According to hybrid DFT (HSE06), Al3 As2 Ga1 P2 [Cmm2, No. 35] has a maximum phonon frequency at Γ (simulation cell) of 425.4 1/cm.
At the PET-OMat-S+D3(BJ) (machine-learned potential) level, As1 Br1 S1 [P21/m, No. 11] shows a maximum phonon frequency at Γ (simulation cell) of 335.7 1/cm.